{"formula": "cubic nickel subsulphide", "sg": "Ia-3d", "experiment": "Ni3S2 (phase not stated): formation enthalpy = -199 kJ/mol (298 K, from rhombic sulfur)", "xc": "r2SCAN", "ΔEf [eV per atom]": -0.23}